trigonal MnPbTeO6(11-20) surface (space group P312, trigonal), 7.7 Å film
functional: r2SCAN+rVV10
remark: not the ground state
IP: 6.58 eV

CdCl2-type CoCl2 (space group R-3m), sheet, 2 layers
functional: rev-vdW-DF2
IP: 6.39 eV

Rb2K2OBr2 (space group I4/mmm), (100) surface, 10.3 Å film
functional: LDA
IP: 2.45 eV

scheelite lutetium orthovanadate(101) surface, 13.5 Å film
functional: WC
IP: 5.94 eV

trigonal Li2TiN2(11-20) surface (space group P-3m1, trigonal), 7.6 Å film
functional: HSE06
IP: 4.23 eV

monoclinic Cd2Zn3SSe4(100) surface (space group C2, monoclinic), 4.6 Å film
functional: PBEsol
IP: 6.02 eV

monoclinic CdGeBr4 (space group C2/m, monoclinic), two-dimensional crystal, 1 layer
functional: LDA
IP: 6.67 eV

cubic Ba2YNbO6 (BYNO) (space group Fm-3m, cubic), (110)-oriented surface, 11.9 Å film
functional: r2SCAN
IP: 5.42 eV

In4AlN5 (space group I-4m2), (100) surface, 6.9 Å film
functional: SCAN
remark: doubtful: the cells may differ in a second way, such as a distortion that only some of them made, so their differences needn't come from the stated change
IP: 5.40 eV

monoclinic Na2Cu2ZrS4(001) surface (space group C2/m, monoclinic), 19.5 Å film
functional: HSE12s
remark: doubtful: the run may have ended in a false, metastable or unconverged electronic or spin state
IP: 3.40 eV

rhombohedral ZnAlSbTe(11-20) surface (space group R3m, rhombohedral), 4.3 Å film
functional: LDA
IP: 5.38 eV

orthorhombic Sc2S2Te(010) surface (space group Immm, orthorhombic), 10.1 Å film
functional: HSE06
IP: 5.98 eV

tetragonal Rb2PoCl6(101) surface (space group I4/m, tetragonal), 6.0 Å film
functional: BEEF-vdW
IP: 7.14 eV

orthorhombic ZnGaNO(010) surface (space group Pmc2_1, orthorhombic), 16.7 Å film
functional: PBEsol
IP: 5.91 eV

BSe (boron monoselenide), silicon replacing boron (SiB) in a sheet, 1 in 32
functional: HSE03
remark: doubtful
IP: 3.12 eV

tetragonal MgHfNi2Bi2(110) surface (space group I-42d, tetragonal), 4.4 Å film
functional: PBEsol
IP: 3.99 eV

PbTi2O5 (space group Pmmn), (100) surface, 3.7 Å film
functional: r2SCAN
IP: 6.43 eV

trigonal YHBrI (space group P-3m1, trigonal), two-dimensional crystal, 1 layer
functional: HISS+SOC
remark: doubtful
IP: 6.66 eV

orthorhombic WMoS3Se (space group Pmc2_1, orthorhombic), two-dimensional crystal, 1 layer
functional: r2SCAN+D3(BJ)-ATM
remark: doubtful
IP: 6.09 eV

YScCSe (space group R3m), (11-20) surface, 7.1 Å film
functional: LDA
IP: 3.96 eV

YHSe2, neutral Y vacancy in a sheet, 32-atom cell
functional: HSEsol
remark: doubtful
IP: 5.44 eV

CaZnTeO5 (space group C2/c), (110) surface, 10.1 Å film
functional: HSE06
IP: 7.16 eV

triclinic Cu3Nb2O8(001) surface (space group P-1, triclinic), 17.3 Å film
functional: HSE06
remark: not the ground state
IP: 8.63 eV

monoclinic CoI2O6(001) surface (space group P2_1, monoclinic), 9.3 Å film
functional: HSE12
IP: 7.26 eV

monoclinic Cd5STe4(010) surface (space group Cm, monoclinic), 6.8 Å film
functional: r2SCAN
IP: 5.60 eV

orthorhombic antiperovskite Sr3SiO(001) surface, 7.0 Å film
functional: HSE12s
IP: 1.97 eV

MgB2F8 (space group C2/m), sheet, 1 layer
functional: r2SCAN+D3(BJ)
IP: 11.18 eV

monoclinic In2Te5 (diindium pentatelluride) (space group C2/m, monoclinic), two-dimensional crystal, 3 layers
functional: HSE06+D3
IP: 5.29 eV

orthorhombic CaZrO3 (calcium zirconate) (space group Cmcm, orthorhombic), (010)-oriented surface, 10.3 Å film
functional: PBEsol
IP: 3.21 eV

CdAs2 (space group P41212), (001) surface, 15.5 Å film
functional: HSE06
IP: 4.93 eV

Ba2CaTeO6, (110)-oriented film, about 12 Å thick, with Se for the outermost O
functional: r2SCAN
IP: 4.91 eV

MgYAlGe2 (space group P3m1), (11-20) surface, 8.5 Å film
functional: PBEsol
IP: 3.77 eV